DFT results

Crystal & Symmetry & Case & Functional & Strain-induced change in total energy [meV per atom] & Mean biaxial stress (tension positive) [GPa] \\
\hline
Si$_5$C$_3$ & P$\bar{4}$3m, No. 215 & +3% (001) biaxial strain & PET-OMat-S (machine-learned potential) & 21.21 & 8.464 \\